Simulation summary

Crystal, Symmetry, System, Method, Remark, Result, experimental value
La2NiLiSb4, P-4m2, -1% biaxial strain in the (100) plane, revPBE, -, mean density of states in a window of roughly ±0.2 eV centred on EF 0.408 states/eV per atom, -
TiMoS5, Pmn21, -, RPBE, doubtful: it includes the strain energy of another functional's geometry, E_form -0.38 eV per atom, -
HfZr2TiN4, C2/m, +2% axial strain in the [001] direction, SCAN, -, mean density of states in a window of roughly ±0.2 eV centred on EF 0.364 states/eV per atom, -
In3Ga2AlAs6, Cm, -, DFT-PBE, -, cell volume per atom 26.5 A^3/atom, -
zinc-blende magnesia, -, -, DFT-HSE06, -, "computed direct gap Eg,dir 5.231 eV", MgO (Fm-3m): band gap 7.6 eV
AgGaSeTe, R3m, -, PBE+D3(BJ), -, mean density of states in a window of roughly ±0.2 eV centred on EF 0.680 states/eV per atom; Fermi velocity averaged over the Fermi surface 4.647 10⁵ m/s, -
Pb2ScVO6, Amm2, -, LDA+U, -, electron band mass 1.64 m_e, -
YGaO3, R32, -, B3LYP, -, computed bandgap energy 5.04 eV, -